Calculated properties

[BEEF-vdW on rescaled rev-vdW-DF2 geometries] P in place of one Pd atom in the top plane of the Pd(100) surface (remark: the same calculation in rev-vdW-DF2 missed its lab check on pure metals): substitution energy (P taken from gaseous PH3 minus 3/2 H2, Pd returned to solid Pd) = -1.83 eV, segregation energy (from the like site 3.9 Å deep, negative if this site is favored) = -0.77 eV
[r2SCAN+rVV10 on rescaled rev-vdW-DF2 geometries] Ti₅Si₃(0001) slab with one C atom substituted at the Ti site 0.2 Å below its Si/Ti-terminated surface, off-site relaxation of C (remark: the same calculation in rev-vdW-DF2 missed its lab check on pure metals; the slab may have a lower magnetic state): substitution energy (C taken from gaseous CH4 minus 2 H2, Ti returned to solid Ti) = 1.72 eV, segregation energy (from the like site 5.1 Å deep, negative if this site is favored) = -1.88 eV
[RPBE on rescaled rev-vdW-DF2 geometries] N_Si defect 4.2 Å beneath the Si-terminated MnP-type RhSi(011) surface, indexed with b < a < c, N off-site after relaxation (remark: the same calculation in rev-vdW-DF2 missed its lab check on pure metals): substitution energy (N taken from gaseous NH3 minus 3/2 H2, Si returned to solid Si) = 4.92 eV
[RPBE on rescaled rev-vdW-DF2 geometries] W in place of one Si atom in the top plane of the Si-terminated PtSi(011) surface, axes b < a < c, W relaxes off the site (remark: the same calculation in rev-vdW-DF2 missed its lab check on pure metals): substitution energy (W taken from solid W, Si returned to solid Si) = 3.11 eV, segregation energy (from the like site 5.1 Å deep, negative if this site is favored) = -0.36 eV
[BEEF-vdW on rescaled rev-vdW-DF2 geometries] F substituting for one Mo atom in the outermost plane of stepped Mo(321), off-site relaxation of F (remark: the same calculation in rev-vdW-DF2 missed its lab check on pure metals; metastable, as the impurity lies lower away from the site): substitution energy (F taken from gaseous HF minus ½ H2, Mo returned to solid Mo) = -1.30 eV, segregation energy (from the like site 4.0 Å deep, negative if this site is favored) = -5.12 eV
[rev-vdW-DF2] substitutional Al at the Si site 0.4 Å below the Sc-terminated ScSi(010) surface, axes c < a < b (remark: this method missed its lab check on pure metals; run without spin, though it may be magnetic): substitution energy (Al taken from solid Al, Si returned to solid Si) = 0.65 eV
[RPBE on rescaled rev-vdW-DF2 geometries] Ga in place of one Si atom in the top plane of the Si-terminated IrSi(011) surface, axes b < a < c (remark: the same calculation in rev-vdW-DF2 missed its lab check on pure metals): substitution energy (Ga taken from gaseous GaH3 minus 3/2 H2, Si returned to solid Si) = -0.86 eV, segregation energy (from the like site 4.5 Å deep, negative if this site is favored) = -0.65 eV
[RPBE on rescaled rev-vdW-DF2 geometries] Mo_Si in WSi₂(112) (tetragonal phase, Si termination, depth 0.5 Å) (remark: the same calculation in rev-vdW-DF2 missed its lab check on pure metals): substitution energy (Mo taken from solid Mo, Si returned to solid Si) = 1.31 eV, segregation energy (from the like site 4.4 Å deep, negative if this site is favored) = -0.69 eV
[rev-vdW-DF2] W-doped Pt(111) (one substitutional dopant, site 4.6 Å below the surface) (remark: this method missed its lab check on pure metals; run without spin, though it may be magnetic): substitution energy (W taken from solid W, Pt returned to solid Pt) = -1.92 eV
[RPBE on rescaled rev-vdW-DF2 geometries] Al-terminated γ-TiAl(110) with one Ti atom replaced by Ta at a depth of 1.3 Å, hkl relative to the axes of the 4-atom unit cell (remark: the same calculation in rev-vdW-DF2 missed its lab check on pure metals): substitution energy (Ta taken from solid Ta, Ti returned to solid Ti) = 0.34 eV, segregation energy (from the like site 4.2 Å deep, negative if this site is favored) = 0.07 eV
[BEEF-vdW on rescaled rev-vdW-DF2 geometries] substitutional In at the Ta site 1.3 Å below the Al-terminated Al₃Ta(110) surface, off-site relaxation of In (remark: the same calculation in rev-vdW-DF2 missed its lab check on pure metals): substitution energy (In taken from gaseous InH3 minus 3/2 H2, Ta returned to solid Ta) = -0.42 eV, segregation energy (from the like site 4.0 Å deep, negative if this site is favored) = -1.12 eV
[BEEF-vdW on rescaled rev-vdW-DF2 geometries] NiAl(110) slab with one Sn atom substituted at the Ni site 2.1 Å below its Al/Ni-terminated surface (remark: the same calculation in rev-vdW-DF2 missed its lab check on pure metals; metastable, as a structure with a displaced host atom lies over 1 eV lower): substitution energy (Sn taken from solid α-Sn, Ni returned to ferromagnetic solid Ni) = 2.95 eV, segregation energy (from the like site 4.2 Å deep, negative if this site is favored) = -0.72 eV